Computed values

- BiGaSe3 [P21/m]: PET-OMAD-S (machine-learned potential) volume per atom 30.2 Å3/atom
- CsRbCdHgSb2 [P3m1], neutral H_i center, 24 atoms/cell: r²SCAN maximum host-atom displacement 0.181 Å